Calculated properties

## reaction Ni(iPr-dad)2* → Ni(iPr-dad)* + iPr-dad* on Al/Ni-terminated NiAl(110) precovered with 12.2 Al per nm², 1.64 nm² cell, iPr-dad: 1,4-diisopropyl-1,4-diazabutadiene
RPBE//rev-vdW-DF2 results
remark: the barrier may be too high, as the path starts above the reactants' lowest state; no saddle was found on the path; it binds differently on the clean surface; the clean surface's value is doubtful
coverage-induced shift of the proposed path's energy maximum (vs. clean surface, gas-phase reference): 0.59 eV